Simulation summary

Bi3Te4 [C2/m] was studied in r2SCAN+rVV10, where its absorptive part of the interband relative permittivity at 0.5 eV equals 12, its absorptive part of the interband relative permittivity at 0.75 eV equals 12, its absorptive part of the interband relative permittivity at 1 eV equals 12, its absorptive part of the interband relative permittivity at 1.25 eV equals 10, its absorptive part of the interband relative permittivity at 1.5 eV equals 15 and its absorptive part of the interband relative permittivity at 2 eV equals 33.
SrNi5B2 [Immm] was studied in r2SCAN meta-GGA, where its absorptive part of the interband relative permittivity at 0.5 eV equals 40, its absorptive part of the interband relative permittivity at 0.75 eV equals 35, its absorptive part of the interband relative permittivity at 1 eV equals 35, its absorptive part of the interband relative permittivity at 1.25 eV equals 36, its absorptive part of the interband relative permittivity at 1.5 eV equals 34 and its absorptive part of the interband relative permittivity at 2 eV equals 22.
Within r2SCAN meta-GGA, orthorhombic intermetallic Y3Os [Pnma, no. 62] is found to have an absorptive part of the interband relative permittivity at 3 eV of 14 and an absorptive part of the interband relative permittivity at 5 eV of 5.9.
monoclinic intermetallic Ba2PtZn2 [C2/m, no. 12] was studied in r2SCAN meta-GGA, where its absorptive part of the interband relative permittivity at 0.5 eV equals 63, its absorptive part of the interband relative permittivity at 0.75 eV equals 46, its absorptive part of the interband relative permittivity at 1 eV equals 31, its absorptive part of the interband relative permittivity at 1.25 eV equals 22, its absorptive part of the interband relative permittivity at 1.5 eV equals 18 and its absorptive part of the interband relative permittivity at 2 eV equals 11.
trigonal indium titanium sulfide (InTi3S6) [P-3m1, no. 164] was studied in r2SCAN+rVV10, where its absorptive part of the interband relative permittivity at 3 eV equals 5.5 and its absorptive part of the interband relative permittivity at 5 eV equals 10.
Within r2SCAN meta-GGA, monoclinic lanthanum platinum arsenide (La3Pt4As2) [C2/m, no. 12] is found to have an absorptive part of the interband relative permittivity at 3 eV of 11 and an absorptive part of the interband relative permittivity at 5 eV of 9.1.
Within r2SCAN meta-GGA, tetragonal intermetallic Sr2Au3Al4Sn [P-4m2, no. 115] is found to have an absorptive part of the interband relative permittivity at 0.5 eV of 75, an absorptive part of the interband relative permittivity at 0.75 eV of 43, an absorptive part of the interband relative permittivity at 1 eV of 29, an absorptive part of the interband relative permittivity at 1.25 eV of 21, an absorptive part of the interband relative permittivity at 1.5 eV of 16 and an absorptive part of the interband relative permittivity at 2 eV of 15.
Within r2SCAN meta-GGA, rhombohedral intermetallic Au2SnBi [R-3m, no. 166] is found to have an absorptive part of the interband relative permittivity at 3 eV of 5.9 and an absorptive part of the interband relative permittivity at 5 eV of 3.2.